Simulation summary

- Ti3AlC (space group Pm-3m), neutral C vacancy, 35-atom cell: r2SCAN meta-GGA DOS near E_F (about ±0.4 eV) 0.691 states/eV per atom
- face-centered cubic Co: GGA-PBE net magnetization 1.68 μB/atom; vs expt.: saturation moment per atom = 1.7 μB (fcc, approximate value)
- Ge2CO2 (space group No. 119), atomically thin sheet, 2L: PBE+D3(BJ) mean NN distance 1.847 Å, geometric thickness (center to center of the outermost atoms) 10.46 Å, average layer-to-layer distance 6.266 Å
- TiMoRh3Co3 (space group No. 99): r2SCAN meta-GGA DOS near E_F (about ±0.4 eV) 0.766 states/eV per atom